First-principles data

Q: What does DFT (r2SCAN) give for CoCr2B2 (Cmmm, No. 65)?
A: The magnetisation μ0M is 1.15 T and the Fermi-level spin polarization is 16 %.

Task: estimate the DFT (r2SCAN) result for K3CeNp2O9 (Cm).
Answer: magnetisation μ0M 0.049 T

Task: estimate the DFT (r2SCAN) result for Ga4NbTi5 (P4/mmm, No. 123).
Answer: magnetisation μ0M 0.069 T and Fermi-level spin polarization 7 %

Q: What does DFT (r2SCAN) give for Eu2LiH4 (I4/mmm, No. 139)?
A: The magnetisation μ0M is 1.99 T and the Fermi-level spin polarization is 100 %.

Q: What does DFT (r2SCAN) give for ZrCrNa2Se4 (P2/m, No. 10)?
A: The magnetisation μ0M is 0.26 T and the Fermi-level spin polarization is 83 %.

Task: estimate the DFT (r2SCAN) result for AgPt2Pd8 (C2/m, No. 12).
Answer: magnetisation μ0M 0.22 T and Fermi-level spin polarization -46 %

Task: estimate the r²SCAN+rVV10 result for Ti4BaTe8 (R-3m, No. 166).
Answer: magnetisation μ0M 0.058 T and Fermi-level spin polarization 86 %

Task: estimate the DFT (r2SCAN) result for SnMn4S8 (R-3m, No. 166).
Answer: magnetisation μ0M 0.61 T and Fermi-level spin polarization 96 %

Q: What does r²SCAN+rVV10 give for Tl2Cu3(AsF6)F6 (R-3m)?
A: The magnetisation μ0M is 0.084 T and the Fermi-level spin polarization is -100 %.

Task: estimate the r²SCAN+U result for KU2P3O12 (R-3c, No. 167).
Answer: magnetisation μ0M 0.15 T

Task: estimate the r²SCAN+U result for V3PuO9 (C2/c, No. 15).
Answer: magnetisation μ0M 0.23 T

Q: What does DFT (r2SCAN) give for NpPbF6 (Fm-3m, No. 225)?
A: The magnetisation μ0M is 0.18 T.